Calculated properties

According to rev-vdW-DF2, CH2F2 adsorbed on Ir(211) has a F-C bond length within the adsorbate of 1.38 Å and a C-H bond length within the adsorbate of 1.10 Å.